ordered AlAs₀.₂Sb₀.₈ (R3m) was studied in GGA-PBEsol, where its hole mass (harmonic mean over directions) equals 0.180 m_e.